Formula & Space group & System & Method & Longest S bond length in the first coordination shell [Å] & Perpendicular strain ε$_⊥$ along the (010) normal [%] \\
\hline
S & Pnnm & +0.8% biaxial strain in the (010) plane & r2SCAN+D3(BJ) & 2.052 & -0.323 \\